First-principles data

## a Si vacancy near the interface of HfO2/SiO2 on Si(001), 4.4 Å into the Si from interface 1, the upper (001) face of Si against SiO2, at a site bonded to 4 Si
r2SCAN results
remark: one site in one model; the defect moves or rebonds away from this site; a nearby site is lower; a lower state of another sort isn't counted; not converged with the cell's size; a broken-symmetry spin state; the same calculation in HSE06 missed its lab check
Fermi energy relative to the Si VBM at which charge states +2 and 0 are equally stable: 0.12 eV

## near-interface W_Si in the Si4O5N2/Si(001) system, 1.4 Å deep in the a-Si4O5N2 layer measured from interface 2, bonded to 1 N and 3 O
HISS results
remark: one site in one model; includes a wider rearrangement of the stack; its rebonding leaves an atom further out short of a bond; the same calculation in HSE06 missed its lab check
Fermi energy relative to the Si VBM at which charge states 0 and -1 are equally stable: 0.94 eV

## Si-Si + 2Cl complex at a regular bond near the nitrided SiO2/Si(001) interface, z = 1.2 Å into Si, with z = 0 at interface 1
HSE06 results
remark: one site in one model; one charge is only metastable; includes a wider rearrangement of the stack; the defect moves or rebonds away from this site; this method missed its lab check
Fermi energy relative to the Si VBM at which charge states +2 and 0 are equally stable: -0.07 eV

## complex of one nitrogen vacancy and 2 hydrogen atoms near the interface of Si3N4 on Si(001), distance from interface 1 into the amorphous Si3N4: 0.3 Å
HISS results
remark: one site in one model; a metastable level in HSE06; the passivant doesn't stay bonded at the defect; the same calculation in HSE06 missed its lab check
Fermi energy relative to the Si VBM at which charge states +3 and +2 are equally stable: 0.03 eV